[r²SCAN] NaCl-type strontium selenide: lattice constant a = 6.277 Å, density = 4.473 g/cm³, mean distance to the nearest neighbour = 3.139 Å, shortest distance between two atoms = 3.139 Å [measured: a = 6.24 Å (NaCl type), density = 4.53 g/cm³ (NaCl type, calculated (X-ray) density)]
[GGA-PBEsol] In6As5Sb in Cm: lattice constant a = 7.524 Å, lattice constant b = 13.05 Å, lattice constant c = 7.529 Å, density = 5.648 g/cm³, mean distance to the nearest neighbour = 2.642 Å, β of the conventional cell = 109.4 °
[r²SCAN] WMo7N8 in Cm: lattice constant a = 10.04 Å, lattice constant b = 5.729 Å, lattice constant c = 5.634 Å
[GGA-PBE] InGa2AlAs4 in R3m: lattice constant a = 4.142 Å, lattice constant c = 40.67 Å
[GGA-PBEsol] Li2Ga2AlGe in P1: lattice constant a = 4.209 Å, lattice constant b = 7.425 Å, lattice constant c = 7.907 Å
[r²SCAN] InAlN2 in Cm, sulfur substitutional on nitrogen (site 6 of 6), substitution level 1/18: lattice constant a = 12.36 Å, lattice constant b = 3.330 Å, lattice constant c = 8.066 Å, mean distance from the doped site to its 4 nearest neighbours = 2.389 Å, change in volume per atom = 3.748 %
[GGA-PBEsol] NiCuSi in F-43m, Zn substituting for Cu, 1 in 8: lattice constant a = 5.380 Å, mean distance from the doped site to its 4 nearest neighbours = 2.331 Å, change in volume per atom = 0.571 %
[r²SCAN] cubic Laves phase SrPt2: lattice constant a = 7.827 Å [measured: a = 7.742 Å (Cu2Mg type (C15), X-ray diffraction)]
[r2SCAN+D3(BJ)] InGa3S4 in P3m1, I substituting for S (site 3 of 4), 1 in 16: lattice constant a = 3.638 Å, lattice constant c = 16.36 Å, mean distance from the doped site to its 3 nearest neighbours = 2.994 Å, change in volume per atom = 3.144 %
[GGA-PBE] NbW4 in R-3m: lattice constant a = 4.531 Å, lattice constant c = 13.88 Å, density = 16.72 g/cm³, mean distance to the nearest neighbour = 2.764 Å, shortest distance between two atoms = 2.755 Å
[r²SCAN] TiGeSi in F222, Al substituting for Si, 1 in 12: lattice constant a = 4.905 Å, lattice constant b = 8.438 Å, lattice constant c = 8.683 Å, mean distance from the doped site to its 10 nearest neighbours = 2.749 Å, change in volume per atom = 0.612 %
[GGA-PBEsol] Co2FeSi in Fm-3m, nickel substitutional on iron, substitution level 1/8: lattice constant a = 5.540 Å, mean distance from the doped site to its 8 nearest neighbours = 2.448 Å, change in volume per atom = -0.449 %
[GGA-PBE] L12 LaPb3: lattice constant a = 4.980 Å, density = 10.22 g/cm³, mean distance to the nearest neighbour = 3.521 Å, shortest distance between two atoms = 3.521 Å [measured: a = 4.893 Å (cubic)]
[r2SCAN+D3(BJ)] molybdenum sulfide selenide in C2/m: lattice constant a = 26.04 Å, lattice constant b = 3.235 Å, lattice constant c = 5.591 Å, density = 5.955 g/cm³, mean distance to the nearest neighbour = 2.440 Å, β of the conventional cell = 101.3 °
[GGA-PBEsol] AlCu in R-3m, tin substitutional on aluminum, substitution level 1/16: lattice constant a = 2.782 Å, lattice constant c = 12.20 Å, mean distance from the doped site to its 12 nearest neighbours = 2.768 Å, change in volume per atom = 2.234 %
[GGA-PBEsol] Pb3GeSn2 in Imm2: lattice constant a = 4.658 Å, lattice constant b = 13.94 Å, lattice constant c = 6.598 Å, density = 7.221 g/cm³, mean distance to the nearest neighbour = 2.795 Å, shortest distance between two atoms = 2.734 Å
[LDA] Y4P2S3 in P-6m2: lattice constant a = 8.061 Å, lattice constant c = 3.729 Å, density = 4.066 g/cm³, mean distance to the nearest neighbour = 2.673 Å, mean distance from P to its 6 nearest neighbours = 2.982 Å
[GGA-PBE] NaZnH3 in Pm-3m: lattice constant a = 3.685 Å, density = 3.033 g/cm³, mean distance to the nearest neighbour = 1.995 Å, mean distance from Na to its 12 nearest neighbours = 2.606 Å
[GGA-PBEsol] Pt4Pd in C2/m: lattice constant a = 9.170 Å, lattice constant b = 2.763 Å, lattice constant c = 6.766 Å, density = 19.74 g/cm³, mean distance to the nearest neighbour = 2.744 Å, β of the conventional cell = 119.5 °
[GGA-PBEsol] HfTiSi2 in Pmc21: lattice constant a = 3.697 Å, lattice constant b = 5.106 Å, lattice constant c = 6.684 Å
[GGA-PBEsol] Pb2STe in R-3m, phosphorus substitutional on tellurium, substitution level 1/7: lattice constant a = 4.346 Å, lattice constant c = 21.00 Å, mean distance from the doped site to its 6 nearest neighbours = 2.918 Å, change in volume per atom = -2.373 %
[PBE+D3(BJ)] Ga4Se3S in P3m1, bromine substitutional on selenium (site 2 of 3), substitution level 1/12: lattice constant a = 3.752 Å, lattice constant c = 15.89 Å, mean distance from the doped site to its 3 nearest neighbours = 2.697 Å, change in volume per atom = 0.680 %
[r²SCAN] Mg2BeCd2Te5 in Cm: lattice constant a = 7.749 Å, lattice constant b = 4.474 Å, lattice constant c = 18.69 Å
[PBE+D3(BJ)] InGaSSe in P3m1, Cl substituting for S (next to 3 In), 1 in 8: lattice constant a = 3.822 Å, lattice constant c = 16.21 Å, mean distance from the doped site to its 3 nearest neighbours = 2.723 Å, change in volume per atom = 0.543 %